Simulation summary

We ran RPBE on GeSiO4 (Cmmm) (+2% biaxial strain in the (100) plane) and found that its volume is 9.4 Å³ per atom.